formula & symmetry & case & functional & result \\
\hline
hexagonal Ca$_{3}$SeC$_{3}$ & #187 & -1% biaxial strain in the (0001) plane & PET-MAD-S 1.6+D3(BJ) (machine-learned potential) & energy relative to the unstrained cell 2.040 meV/atom; mean in-plane stress, positive in tension -1.745 GPa \\
tetragonal Cu$_{2}$HgI$_{4}$ & - & +3% uniaxial strain along [001], other dimensions held & DFT-PBEsol & energy relative to the unstrained cell 2.061 meV/atom; uniaxial stress, positive in tension 0.678 GPa \\
Rb2LiIrBr6 & P-3m1 & -2.4% biaxial strain in the (11-20) plane & r2SCAN+SOC & energy relative to the unstrained cell 3.252 meV/atom; mean in-plane stress, positive in tension -0.747 GPa \\
cubic AlP & - & +1.5% biaxial strain in the (111) plane & PET-OMAD-S (machine-learned potential) & energy relative to the unstrained cell 4.979 meV/atom; mean in-plane stress, positive in tension 2.550 GPa \\